First-principles data

| Crystal | Symmetry | Case | Method | Remark | Hole effective mass (harmonic mean over directions) [m_e] |
|---|---|---|---|---|---|
| ScGaAl2O6 | No. 146 | +3.6% biaxial strain in (10-10), no Poisson relaxation | DFT (LDA) | doubtful | 1.248 |
| PbGe2SeTe2 | P3m1 | - | DFT (LDA) | doubtful | 0.086 |
| Al4PAs2Sb | P3m1 | - | revPBE+D3(BJ) | - | 0.277 |
| ZrSn3S2Se6 | No. 156 | - | PBE+D3(BJ) | - | 0.570 |